Simulation summary

At the PBEsol+D3(BJ) level, germanium carbide (P63/mmc, #194) (starting from the NiAs-type structure) shows an average DOS within approximately ±0.2 eV of the Fermi level of 0.252 states/eV per atom, an average electron speed at the Fermi level of 6.815 10⁵ m/s and a relative energy vs. the P63/mmc polymorph of 248.7 meV/atom.
According to DFT-r2SCAN, PdPtSn8 (C222) (+3% uniaxial strain along [100], other dimensions held) (remark: doubtful) has an average DOS within approximately ±0.2 eV of the Fermi level of 0.362 states/eV per atom.